Compound & Space group & Theory & Result \\
\hline
ThIr₂Si₂ & I4/mmm, tetragonal & phonons alone in r2SCAN, at 300 K & electron λ_mfp (300 K, r2SCAN) 10.4 nm \\
Cu₂PdGa & F4̄3m, cubic & PBE & average volume per atom 13.5 Å3/atom \\
Mg₃TaON₃ & Cm, monoclinic & r2SCAN+rVV10 & net magnetic moment μ 0.00 μ_B/atom \\
Ag2Nb4O11 & R3c & r²SCAN & ρ 6.12 g/cm^3; decomposition energy (negative if stable) 5 meV per atom; cohesive energy per atom 6.11 eV per atom \\
Ba₂OSe & P4/nmm, tetragonal & the Bethe-Salpeter equation (on r2SCAN's bands) & BSE binding energy of the lowest singlet exciton 0.269 eV; energy of the first bright exciton relative to the lowest singlet exciton 140 meV \\
CsCu₄P₂ & R3̄m, rhombohedral & r²SCAN & current spin polarization P (majority minus minority) 0.0 %; ħω_p (minimum over directions) 0.31 eV; free-carrier plasma frequency along the direction where it is highest 4.75 eV; bulk resistivity times mean free path, ρ_0λ 23.1 10⁻¹⁶ Ω m²; minimum ρλ over the transport axes 15.5 10⁻¹⁶ Ω m²; √⟨v_F²⟩ 6.68 10⁵ m/s \\
LiMg₂Au & Fm3̄m, cubic & r²SCAN & middle principal plasma frequency normalised by the highest 1 \\
BaHg₂Bi₂ & P3̄m1, trigonal & r2SCAN+rVV10 & calculated band gap 0.00 eV \\